We ran rev-vdW-DF2 on the dissociation of adsorbed N₂H₄ into adsorbed NH₂NH and H on NH-precovered Mo(110) (7.1 NH per nm²) (slab cell with a surface area of 1.12 nm²) (remark: this method missed its lab check on clean surfaces' barriers; the layer rearranges into a lower form than its reference; the layer has a lower arrangement that the search missed; the layer rearranges into a higher form than its reference, and a lower one may exist; the search may have missed a lower arrangement of the layer) and found that its reverse barrier height, E_b,rev, from products at infinite separation on the surface is 1.77 eV.